Fe2PtNi (Pmmm)
functional: PBEsol
lattice constant a: 2.609 Å
lattice constant b: 3.617 Å
lattice constant c: 5.148 Å
density: 12.49 g/cm³
mean distance to the nearest neighbour: 2.479 Å
shortest distance from Pt to its first shell of neighbours: 2.574 Å

orthorhombic MoW2NbS8 (Pmm2), biaxial ε∥ = -1%, (010) plane
functional: PBE+D3(BJ)
lattice constant a: 3.159 Å
lattice constant b: 11.99 Å
lattice constant c: 5.478 Å
density: 6.505 g/cm³
mean distance to the nearest neighbour: 2.405 Å
shortest distance from S to its first shell of neighbours: 2.400 Å

trigonal CoSr3Ge5O14 (P321)
functional: PBE+U
lattice constant a: 8.350 Å
lattice constant c: 5.244 Å

tetragonal Co6MoTa (P4/mmm), under 5 GPa
functional: PBEsol
lattice constant a: 5.024 Å
lattice constant c: 3.549 Å
density: 11.69 g/cm³
mean distance to the nearest neighbour: 2.483 Å
shortest distance from Mo to its first shell of neighbours: 2.485 Å
longest distance from Mo to its first shell of neighbours: 2.512 Å